First-principles data

V_O complex with 2 N replacing 2 neighboring O, near the a-HfO$_{2}$/a-In$_{2}$O$_{3}$ interface, 2.0 Å into the amorphous HfO2 from interface 1 by TASK (remark: one site in one model; the defect moves or rebonds away from this site; a nearby site is lower; a lower state of another sort isn't counted; includes a wider rearrangement of the stack; an unsure charge correction; the same calculation in HSE06 missed its lab check) → (+6/+3) charge transition level above the VBM of amorphous In$_{2}$O$_{3}$ 1.03 eV